DFT results

Compound & Space group & Case & Theory & Remark & Result \\
\hline
HgMn$_{3}$Te$_{4}$ & P-43m, no. 215 & 2 GPa & PW91 & doubtful & DOS within ~0.2 eV of E$_{F}$ 0.388 states/eV per atom; spin polarization P close to the Fermi level -38.36 % \\
AuInNi & P6$_{3}$/mmc, no. 194 & - & revPBE & - & DOS within ~0.2 eV of E$_{F}$ 0.456 states/eV per atom \\
NaCl-type lanthanum monosulfide & - & 4.5 GPa & GGA-PBEsol & - & DOS within ~0.2 eV of E$_{F}$ 0.516 states/eV per atom; avg. Fermi velocity v$_{F}$ 7.551 10⁵ m/s \\
BiCuO$_{2}$ & R-3m, no. 166 & in the unit cell of NaBiO$_{2}$ & WC & doubtful & DOS within ~0.2 eV of E$_{F}$ 0.159 states/eV per atom \\
AgCo$_{2}$Ni & R3m, no. 160 & - & GGA-PBEsol & - & DOS within ~0.2 eV of E$_{F}$ 0.940 states/eV per atom; avg. Fermi velocity v$_{F}$ 3.184 10⁵ m/s; spin polarization P close to the Fermi level -65.07 %; highest spin moment of any atom 1.699 μ_B; polarization-averaged intraband plasma energy 5.997 eV; Drude ħω_p (ab-plane component) 6.265 eV \\
Y2CuO4 & I4/mmm & - & DFT-LDA & doubtful & DOS within ~0.2 eV of E$_{F}$ 0.099 states/eV per atom \\
θ-CuGa$_{2}$ & P4/mmm, no. 123 & biaxial ε$_{∥}$ = +4.5%, (001) plane & r²SCAN & - & DOS within ~0.2 eV of E$_{F}$ 0.303 states/eV per atom; average of the two in-plane principal stresses (tension taken as positive) 5.073 GPa \\
Ag$_{2}$CuSn & Pmn2$_{1}$, no. 31 & 10 GPa & SCAN & - & DOS within ~0.2 eV of E$_{F}$ 0.224 states/eV per atom \\